Calculated properties

beta-Ga2O3 (C2/m), Pd on Ga's site, charge 0, spin 1/2, on the Ga site with 6 O at a mean 2.00 Å, about C1 symmetry, nucleus: O with 3 Ga at 1.88 to 2.13 Å and 1 Pd at 2.00 Å, 2.0 Å from the atom with the most spin; DD-PBE0 on HSE06 geometries (remark: the sign means little, as η is near 1); ¹⁷O nuclear quadrupole coupling e²Qq/h -3.15 MHz